formula & system & theory & remark & static permittivity perpendicular to c (at fixed strain) & static permittivity along c (at fixed strain) \\
\hline
wurtzite GaN with La on 16.7% of the cation sites & (0001) film at +2% biaxial strain, one quasi-random Ga40La8N48 cell & DFT-PBEsol & not checked against measurements & 14.08 & 15.83 \\
Lu-doped wurtzite Al0.67Sc0.33N with Lu on 16.7% of cation sites & σ = 0, single SQS configuration, Al24Sc16Lu8N48 & DFT-HSE06 & - & 9.88 & 15.18 \\